{"compound": "LiCr2Mo3O12", "space_group": "P-1", "system": "element: Mo", "method": "PBEsol+U+V", "mean U by linear response [eV]": 4.33, "mean V to the ligands by linear response [eV]": 1.29, "d share of the valence-band top by PBEsol+U+V [%]": 61}
{"compound": "FeTi2O5", "space_group": "Cmcm", "system": "element: Fe", "method": "PBEsol+U+V", "mean U by linear response [eV]": 7.41, "mean V to the ligands by linear response [eV]": 1.03, "d share of the valence-band top by PBEsol+U+V [%]": 34}
{"compound": "Ag11 O26 V6", "space_group": "P-1", "system": "element: Ag", "method": "PBEsol+U+V", "mean U by linear response [eV]": 8.26, "mean V to the ligands by linear response [eV]": 1.28, "d share of the valence-band top by PBEsol+U+V [%]": 25}
{"compound": "double perovskite Ba2MnMoO6", "space_group": "Fm-3m", "system": "element: Mn", "method": "PBEsol+U+V", "mean U by linear response [eV]": 6.93, "mean V to the ligands by linear response [eV]": 1.18, "d share of the valence-band top by PBEsol+U+V [%]": 20}
{"compound": "quadruple perovskite SrCu3Sn4O12", "system": "element: Cu", "method": "PBEsol+U+V", "mean U by linear response [eV]": 9.12, "mean V to the ligands by linear response [eV]": 1.12, "d share of the valence-band top by PBEsol+U+V [%]": 8}
{"compound": "TiNb3S6", "space_group": "P6322", "system": "element: Ti", "method": "PBEsol+U+V", "mean U by linear response [eV]": 5.48, "mean V to the ligands by linear response [eV]": 0.71, "d share of the valence-band top by PBEsol+U+V [%]": 69}
{"compound": "alpha-copper(II) orthovanadate", "system": "element: Cu", "method": "PBEsol+U+V", "mean U by linear response [eV]": 9.51, "mean V to the ligands by linear response [eV]": 1.17, "d share of the valence-band top by PBEsol+U+V [%]": 12}